Calculated properties

the gas-phase dissociative electron attachment e⁻ + Hf(OMe)4(NHMe2) → Hf(OMe)3(NHMe2)⁻ + OCH3 was studied in PBE0-D3(BJ)//ωB97X-D3(BJ) (remark: not checked against measurements), where its thermochemical onset at 0 K equals 5.00 eV.
the gas-phase ion-pair formation e⁻ + Pt(MeCp)Me3 → PtMe3⁺ + MeCp⁻ + e⁻ was studied in ωB97M-V//ωB97X-D3(BJ) (remark: not checked against measurements), where its thermochemical onset at 0 K equals 8.24 eV.
the gas-phase dissociative electron attachment e⁻ + MoO2Cl(OtBu) → MoO2(OtBu) + Cl⁻ was studied in ωB97M-V//ωB97X-D3(BJ) (remark: not checked against measurements), where its thermochemical onset at 0 K equals 0.65 eV.
Within ωB97M-V//ωB97X-D3(BJ), the gas-phase dissociative ionization e⁻ + Nb(NtBu)H3 → NbH3⁺ + NtBu + 2 e⁻ (remark: not checked against measurements; unsure, as CCSD(T) disagrees) is found to have a thermochemical onset at 0 K of 13.78 eV.
the gas-phase dissociative electron attachment e⁻ + SiH2(py) → SiH(py)⁻ + H (py: pyridine) was studied in CCSD(T)//ωB97X-D3(BJ) (remark: not checked against measurements), where its thermochemical onset at 0 K equals 2.24 eV.
Within CCSD(T)//ωB97X-D3(BJ), the gas-phase dissociative ionization e⁻ + BMe2(NH2) → BMe2 + NH2⁺ + 2 e⁻ (remark: not checked against measurements) is found to have a thermochemical onset at 0 K of 16.93 eV.
Within B2GP-PLYP-D3(BJ)//ωB97X-D3(BJ), the gas-phase ion-pair formation e⁻ + InEtCl → InEt⁺ + Cl⁻ + e⁻ (remark: not checked against measurements) is found to have a thermochemical onset at 0 K of 6.21 eV.
Within PBE0-D3(BJ)//ωB97X-D3(BJ), the gas-phase dissociative ionization e⁻ + AlH2(OH) → AlH2⁺ + OH + 2 e⁻ (remark: not checked against measurements) is found to have a thermochemical onset at 0 K of 12.51 eV.